Simulation summary

We ran harmonic transition-state theory on rev-vdW-DF2 on the surface reaction CH3CCCCH3_ads → CH3CCCCH2_ads + H_ads on single-crystal Mo(110) (remark: this method missed its lab check on barriers) and found that its decadic logarithm of the forward rate coefficient in s⁻¹ at 200 °C is 7.8, its decadic logarithm of the forward rate coefficient in s⁻¹ at 300 °C is 8.7, its decadic logarithm of the forward rate coefficient in s⁻¹ at 400 °C is 9.3 and its base-10 logarithm of the per-site reverse rate constant in s⁻¹ at 300 °C and unit coverages is 6.9.
When gaseous Si(nBu)Cl2⁺ (singlet, cation of: butyldichlorosilicon) is calculated with ωB97X-D3(BJ), the Hirshfeld charge on Si is 0.54 e, the Hirshfeld charge on the butyl ligand is 0.37 e and the Hirshfeld partial charge on each chlorine atom is 0.05 e.
When benzene adsorbed on Si(100)-(2×1), with one H on each dimer atom (adsorbed as the whole molecule, 0.85 per square nanometre) is calculated with r2SCAN+rVV10, the E_def,surf is 0.00 eV, the adsorbate contribution to the deformation energy is 0.00 eV, the interaction energy of adsorbate and substrate frozen in their adsorbed geometries is -0.27 eV and the ΔE_c,nl on adsorption (nonlocal dispersion term) is -0.19 eV.
We ran transition-state theory on ωB97M-V//r2SCAN+rVV10 on bis(acetylacetonato)dicarbonylruthenium adsorbed on non-crystalline SiO2 with 4.1 surface OH groups per square nanometer (1.45 nm² slab cell, gas phase at 10 Pa) (remark: not checked against measurements; one patch of a glass that a learned potential made; the slab has a lower form) and found that its log10(equilibrium coverage) of the molecularly adsorbed species at 250 °C, as a fraction of sites and with reactions neglected is -3.9.
We ran RPBE + a wind-force scattering model on the jump of one host Ca atom into a neighboring Ca vacancy in CaSi (space group Cmcm) (3.55 Å jump with fractional vector 0, 0.28, -0.5) (remark: the same calculation in r2SCAN missed its lab check; the calculated sign isn't robust) and found that its K (= Z*_w·ρ, j ∥ jump direction, negative along the electron flow) is 46 μΩ cm.
When an In atom (bonded to 5 O; 3.34 Å from the defect) at interstitial H (charge -1; as a hydroxyl; nearest metals In at 2.7 Å, In at 2.7 Å, Ga at 2.9 Å, In at 3.0 Å and In at 3.0 Å) in amorphous In-Ga oxide (In:Ga = 1:1) is calculated with LAK on r2SCAN geometries (remark: such values missed their lab check, which had only other elements; a learned potential made the glass; metals trap two of the electrons, and in HSE06 such forms are almost never as stable as charge +1), the indium-115 quadrupolar coupling C_Q is 134 MHz.
We ran r2SCAN+rVV10 on a 6-atom Ti cluster on bare ZrN(100) (unreacted with the surface) (remark: this method missed its lab check; its magnetic state differs between methods) and found that its energy of the heaped or upright form less the flat-lying form is 0.95 eV.
We ran r²SCAN on GaN:O in the held-flat layered hexagonal structure, O on 6.25% of anion sites, compensating cation vacancies on 2.08% of cation sites (unstrained Ga47N45O3 supercell) (remark: the same calculation in HSE06 missed its lab check) and found that its calculated energy band gap (counting any defect levels) is 1.94 eV.
We ran optB88-vdW//rev-vdW-DF2 on CCHCHO_ads on cobalt (0001) (remark: the same calculation in rev-vdW-DF2 missed its lab check) and found that its formation energy referenced to gas-phase CH4, H2O and H2 is 3.48 eV.
We ran PBEsol (partly with r2SCAN force constants) + T-matrix and Boltzmann transport on As on C's site in 4H-SiC (space group P63mc) (4H polytype, hexagonal (h) C site, charge +1, no free-carrier scattering, 1e20 defects/cm³, averaged over directions) (remark: the same calculation in r2SCAN missed its lab check on dopants that give free carriers; the defect's scattering is probably a little low) and found that its drop in κ_lat at T = 300 K is 59 % and its added lattice thermal resistivity Δ(1/κ_L) at 300 K is 3.4 m K/kW.
When an extra Si atom adsorbed on the terminating Si layer of MnP-type RhSi(001) (unreconstructed surface, lowest-energy termination) is calculated with RPBE + transition-state theory with r2SCAN vibrations (remark: the same calculation in r2SCAN missed its lab check on pure metals' adatoms; its lowest form is Si vacancy plus 2 × Si adatom; a lower form of the defect may exist; this ideal face wouldn't be stable in equilibrium), the base-10 logarithm of the defect diffusion coefficient (cm²/s) parallel to [010] at 300 °C is -8.8.
When the reaction 1/2 Co2(CO)8(g) + 6 SiH2Cl2(g) → CoSi2(s) + 4 SiHCl3(g) + 4 CO(g) + 4 H2(g) is calculated with ωB97M-V with measured sublimation enthalpies and rev-vdW-DF2's formation energy of the solid (remark: this method missed its lab check), the heat of reaction at 298 K (ΔH) is -1.54 eV.